Zn diffusion in bulk fcc Al by r2SCAN (remark: this method missed its lab check) → activation energy of diffusion, Ea, with any defect formation energy included 1.41 eV
gold grain-boundary diffusion along the CSL Σ5 (210)[001] symmetric tilt boundary in face-centred cubic copper by RPBE (remark: the same calculation in r2SCAN missed its lab check) → Arrhenius activation energy for diffusion along [001], including any point-defect formation term 1.06 eV, Arrhenius activation energy for diffusion along [1-20], including any point-defect formation term 1.06 eV, activation energy in the easiest direction minus the bulk value -0.51 eV, Ea,gb(min) − Ea,bulk + ΔE_seg -0.97 eV
Ir self-diffusion along the coherent interface of Ir(111) with Ru(0001), matched at 1:1 surface cells, rotated by 0°, Ru strained by 0.5% and 0.5% by RPBE (remark: the same calculation in r2SCAN missed its lab check; an idealized interface) → Arrhenius activation energy for diffusion along [-101], including any point-defect formation term 4.02 eV, Arrhenius activation energy for diffusion along [1-21], including any point-defect formation term 4.02 eV
diffusion of oxygen along the Σ5 (210)[001] symmetrical tilt grain boundary in body-centered cubic molybdenum by RPBE (remark: the same calculation in r2SCAN missed its lab check) → Arrhenius activation energy for diffusion along [001], including any point-defect formation term 0.73 eV, Arrhenius activation energy for diffusion along [1-20], including any point-defect formation term 1.59 eV
O diffusion along the coincidence interface of Mo(110) with Ti-terminated TiN(111), matched at 14:13 surface cells, rotated by 0.8°, TiN strained by 0.2% and -2.7% by PBEsol (remark: the same calculation in r2SCAN missed its lab check; an idealized interface) → Arrhenius activation energy for diffusion along [-111], including any point-defect formation term 1.69 eV, Arrhenius activation energy for diffusion along [1-12], including any point-defect formation term 1.69 eV
nitrogen diffusion along the (10-11)[1-210] symmetric tilt grain boundary in hexagonal close-packed ruthenium by RPBE (remark: the same calculation in r2SCAN missed its lab check) → Arrhenius activation energy for diffusion along [1-210], including any point-defect formation term 0.81 eV, Arrhenius activation energy for diffusion along [10-1-2], including any point-defect formation term 1.50 eV, activation energy in the easiest direction minus the bulk value -0.07 eV, Ea,gb(min) − Ea,bulk + ΔE_seg -0.70 eV
diffusion of boron along the Σ5 (310)[001] symmetrical tilt grain boundary in body-centered cubic tungsten by RPBE (remark: the same calculation in r2SCAN missed its lab check) → Arrhenius activation energy for diffusion along [001], including any point-defect formation term 2.67 eV, Arrhenius activation energy for diffusion along [1-30], including any point-defect formation term 2.67 eV, activation energy in the easiest direction minus the bulk value 1.10 eV, Ea,gb(min) − Ea,bulk + ΔE_seg -2.83 eV
C diffusion in fcc Ag (bulk) by PBEsol (remark: the same calculation in r2SCAN missed its lab check) → activation energy of diffusion, Ea, with any defect formation energy included 0.94 eV